First-principles data

a-Pt0.50Si0.50/Si interface model 4 with Sb_Si in plane 2 (site 1, 4 Si in the first shell) was studied in r²SCAN (VASP, relaxed, k points: 4, spin orbit: False), where its segregation energy E_seg from the bulk equals -0.98 eV, its electron Schottky barrier shift Δφ_Bn equals -0.376 eV and its volume expansion caused by the dopant equals 7.98 Å³.

O2 interacting with a clean Co(0001) slab was studied in the mean of r²SCAN and BEEF-vdW, where its E_act (O2 diss.) equals 0.00 eV, its E_ads(O2, dissociative) equals -4.85 eV and its work function Φ before O2 reaches the surface equals 5.04 eV.